First-principles data

Crystal; Theory; Remark; Result
transgranular (lattice) diffusion of Si in fcc Cu; GGA-PBEsol; the same calculation in r2SCAN missed its lab check; "ΔE_sub of Si relative to the most stable Si state there 0.00 eV; excess energy of the Si_Cu–V_Cu defect complex over the most favorable Si state there 1.14 eV"
diffusion of silicon atoms through the body-centred cubic molybdenum lattice; RPBE; the same calculation in r2SCAN missed its lab check; "ΔE_sub of Si relative to the most stable Si state there 0.00 eV; excess energy of the Si_Mo–V_Mo defect complex over the most favorable Si state there 2.60 eV"